Computed values

When Cl at the Σ3 (111)[11̄0] STGB in bcc Mo (on Mo sites, solute coverage 2.91 atoms/nm²) is calculated with r2SCAN + Landauer transport (remark: this method missed its lab check on pure metals' clean boundaries; the solute changed the boundary's structure; may not be converged), the added area-specific resistance vs. the undoped boundary is 0.209 fΩ m², the specific resistance is 0.996 fΩ m², the ⟨R⟩, average electron reflection probability is 54.6 % and the ballistic Landauer conductance per unit area is 0.5487 ×10¹⁵ S/m². When Ti at the Σ13 (510)[001] symmetric tilt grain boundary in fcc Cu (substituting for Cu, 3.07 solute atoms per nm²) is calculated with LAK + Landauer transport (remark: the same calculation in r2SCAN missed its lab check on pure metals' clean boundaries; may not be converged), the added area-specific resistance vs. the undoped boundary is 0.22 fΩ m², the specific resistance is 0.335 fΩ m², the ⟨R⟩, average electron reflection probability is 27.4 % and the ballistic Landauer conductance per unit area is 0.8176 ×10¹⁵ S/m². We ran r2SCAN + Landauer transport on Mo at the (112̄2)[11̄00] symmetric tilt boundary in hexagonal close-packed Ru (on Ru sites, solute coverage 1.06 atoms/nm²) (remark: this method missed its lab check on pure metals' clean boundaries; may not be converged) and found that its added area-specific resistance vs. the undoped boundary is 0.032 fΩ m², its specific resistance is 0.424 fΩ m², its ⟨R⟩, average electron reflection probability is 41.6 % and its ballistic Landauer conductance per unit area is 0.9814 ×10¹⁵ S/m².